Calculated properties

trigonal HfMoSe3Te (P3m1) was studied in DFT (PBE) (remark: doubtful: it includes the strain energy of another functional's geometry), where its ΔHf equals -0.69 eV atom⁻¹. Experimentally, Ag (Fm-3m) has a shear modulus of 28 GPa (approximate), a Young's modulus of 79 GPa (fcc), a C11 of 124 GPa (fcc, 298 K), a C12 of 89.7 GPa (fcc, single crystal, 298 K) and a C44 of 46.1 GPa (A1, single crystal, 298 K, adiabatic). 3C-Ag was studied in DFT (LDA), where its Fermi-surface average of vF equals 14.63 10⁵ m/s, its G_Hill equals 39.32 GPa, its Hill-averaged Young's modulus equals 107.6 GPa, its elastic stiffness constant C11 equals 160.8 GPa, its elastic stiffness constant C12 equals 124.5 GPa and its elastic stiffness constant C44 equals 65.58 GPa. Within HSE06@PBE, rhombohedral CsLaS2 (R-3m) is found to have a computed minimum direct band gap of 3.665 eV. Within DFT (PBE), tetragonal Mn2GaAlSn2 (P4mm) (opposite spins on successive (110) layers) is found to have a volume of 18.0 Å³/atom. Within DFT (PBE), rhombohedral Mn3SnN (R-3m) (+1% (0001) biaxial strain) is found to have a volume of 12.8 Å³/atom. Measurements on NiPt (disordered, Fm-3m) find a saturation moment per atom of 0.25 μB (disordered, vibrating sample magnetometer). L10 NiPt was studied in DFT (PBEsol), where its magnetic moment per atom equals 0.55 μ_B/atom. Within DFT (r2SCAN), AgCuSn (I4/mmm) (-1% uniaxial strain along [110]) is found to have a mean strain normal to the load axis of 0.305 %. TiFePdSi2 (I-4m2) was studied in DFT (PBE), where its volume equals 14.3 Å³/atom.